{"formula": "diamond cubic silicon", "case": "Bi–N complex (Bi_{Si}–N_{i}), spin magnetic moments of 0 and 1 μB in charge states +2 and +1, respectively", "xc": "HSE06", "ΔQ (+2/+1) [amu^½ Å]": 1.98, "maximum ionic displacement between the +2 and +1 charge states [Å]": 0.20}